First-principles data

According to DFT (r2SCAN), the (101̄2) facet of RbK₂Na₆Sb₃ in P3̄m1 has an E_surf of 0.37 J/m². According to r²SCAN+rVV10, the (100) facet of MnS₂ in Fd3̄m has an E_surf of 0.78 J/m². According to DFT (PBEsol), the (2-1-12) surface of Mg2V3Mo6N12 in P-31m has an E_surf of 2.09 J/m². At the DFT (r2SCAN) level, the (112̄2) facet of ZrOsSi in P6̄2m shows an E_surf of 2.50 J/m².